Relaxed structures from a DFT study of C on Si's site next to interstitial C in SiC (P63mc); 4H polytype, on the quasi-cubic site of Si

They can include metastable forms, forms that only their symmetry keeps from distorting, and reference structures, such as a clean host or a free molecule. Many lattices were held, and may come from another functional. Learned potentials proposed many of the starting structures, and made any amorphous part.

A supercell with the defect (82 C and 79 Si atoms, charge +1, net moment 1 μB), relaxed in HSE06:
161
Lattice="-6.1558 10.6622 0 7.6948 -2.6655 -10.0772 -12.3116 -5.3311 0" pbc="T T T"
Si -6.156 -5.321 -10.074
Si -9.228 -0.01 -10.074
Si -10.764 2.671 -10.068
Si 1.531 2.66 -10.076
Si 4.645 -2.604 -10.015
Si 0.069 5.323 -10.013
C -2.615 5.597 -9.659
C -6.14 -5.314 -8.186
C -3.063 -5.326 -8.19
C -7.69 -2.662 -8.189
C -4.605 -2.655 -8.189
C -1.527 -2.663 -8.19
C 1.565 -2.687 -8.188
C 4.657 -2.616 -8.15
C -9.213 0.003 -8.185
C -6.143 0.009 -8.191
C -3.068 0.01 -8.189
C 0 0 -8.192
C 3.082 0.001 -8.191
C -10.754 2.675 -8.181
C -7.687 2.668 -8.193
C -4.598 2.679 -8.211
C -1.543 2.699 -8.186
C 1.542 2.669 -8.188
C -6.135 5.34 -8.212
C -2.89 5.438 -8.225
C 0.065 5.341 -8.147
Si -4.603 -6.21 -7.556
Si 0.007 -3.553 -7.557
Si -6.145 -3.541 -7.562
Si -3.068 -3.55 -7.56
Si -7.679 -0.884 -7.559
Si -4.606 -0.879 -7.56
Si -1.538 -0.888 -7.556
Si 1.542 -0.888 -7.565
Si -9.219 1.78 -7.553
Si -6.147 1.789 -7.563
Si -3.071 1.783 -7.556
Si 0.002 1.779 -7.563
Si 3.079 1.778 -7.563
Si -7.679 4.442 -7.563
Si -4.568 4.47 -7.639
Si 4.634 -0.85 -7.542
Si -1.436 4.449 -7.505
Si 1.583 4.439 -7.535
Si 0.034 7.128 -7.531
Si -3.023 7.193 -7.507
C -7.699 -6.213 -5.66
C -9.242 -3.559 -5.674
C -6.155 -3.551 -5.669
C -3.075 -3.553 -5.664
C -7.69 -0.887 -5.666
C -4.614 -0.885 -5.664
C -1.542 -0.89 -5.657
C 1.533 -0.892 -5.669
C -9.229 1.778 -5.659
C -6.15 1.785 -5.669
C -3.075 1.772 -5.655
C -0.004 1.776 -5.666
C -10.769 4.445 -5.663
C -7.685 4.443 -5.669
C -4.588 4.459 -5.712
C -6.161 7.112 -5.657
C -10.761 -0.891 -5.648
C -12.305 1.781 -5.646
C -1.525 4.445 -5.639
C -3.072 7.117 -5.642
Si -6.16 -5.329 -5.054
Si -7.704 -2.67 -5.061
Si -4.613 -2.661 -5.055
Si -4.609 2.676 -5.055
Si -6.144 5.333 -5.055
Si -1.549 -2.66 -5.024
Si -12.293 0.005 -5.021
Si -9.224 0.002 -5.035
Si -6.152 0.006 -5.05
Si -3.078 -0.01 -5.024
Si -0.003 -0.001 -5.04
Si 3.07 0 -5.044
Si -13.841 2.676 -5.027
Si -10.763 2.671 -5.034
Si -7.69 2.667 -5.04
Si -1.537 2.658 -5.029
Si 1.538 2.661 -5.039
Si -9.226 5.332 -5.049
Si -3.07 5.335 -5.034
Si -4.625 8.001 -5.032
C -9.253 -5.342 -3.158
C -10.784 -2.673 -3.152
C -7.724 -2.682 -3.18
C -4.635 -2.676 -3.163
C -6.16 -0.004 -3.157
C -4.621 2.663 -3.156
C -12.336 5.315 -3.176
C -9.237 5.328 -3.156
C -6.159 5.327 -3.157
C -12.311 -0.002 -3.139
C -9.235 -0.003 -3.148
C -3.086 -0.027 -3.11
C -0.009 -0.005 -3.147
C -13.859 2.66 -3.145
C -10.774 2.664 -3.147
C -7.699 2.662 -3.146
C -1.545 2.657 -3.143
C -3.082 5.327 -3.149
C -7.721 8.002 -3.111
C -4.63 7.992 -3.146
Si -6.189 -1.797 -2.591
Si -10.803 6.201 -2.588
Si -7.717 -4.456 -2.539
Si -10.782 -4.447 -2.521
Si -12.315 -1.781 -2.517
Si -9.248 -1.782 -2.531
Si -3.128 -1.807 -2.456
Si -13.853 0.884 -2.517
Si -10.77 0.888 -2.516
Si -7.695 0.881 -2.522
Si -4.619 0.882 -2.518
Si -1.543 0.881 -2.511
Si -15.4 3.548 -2.521
Si -12.319 3.544 -2.527
Si -3.082 3.549 -2.519
Si -9.239 3.556 -2.522
Si -6.159 3.551 -2.524
Si -7.7 6.219 -2.518
Si -4.622 6.215 -2.52
Si -6.165 8.885 -2.512
C -6.189 -1.925 -0.704
C -10.914 6.264 -0.702
C -10.781 -4.443 -0.625
C -12.315 -1.776 -0.622
C -9.257 -1.78 -0.635
C -13.855 0.879 -0.622
C -10.764 0.893 -0.621
C -7.673 0.854 -0.623
C -4.606 0.863 -0.616
C -1.529 0.89 -0.615
C -15.397 3.542 -0.626
C -12.325 3.535 -0.633
C -6.162 3.549 -0.626
C -3.085 3.545 -0.623
C -9.252 3.589 -0.623
C -13.893 6.193 -0.641
C -7.709 6.24 -0.615
C -4.626 6.214 -0.623
C -6.15 8.894 -0.616
C -9.258 8.869 -0.414
C -11.345 7.666 -0.321
Si -10.784 -2.667 -0.003
Si -7.757 -2.703 -0.02
Si -6.127 -0.069 -0.006
Si -12.308 0.003 -0.001
Si -9.232 -0.009 -0.003
Si -13.86 2.652 -0.003
Si -10.777 2.67 -0.002
Si -7.699 2.662 -0.004
Si -4.624 2.659 0
Si -15.413 5.315 -0.006
Si -12.372 5.295 -0.019
Si -3.084 5.324 -0.001
Si -9.276 5.39 -0.005
